* SrCoAl4 [Pmma]: DFT-PBEsol net spin moment 0.00 Bohr magnetons per atom
* TlSr2RhNb2O9 [P-3m1]: DFT-r2SCAN net spin moment 0.00 Bohr magnetons per atom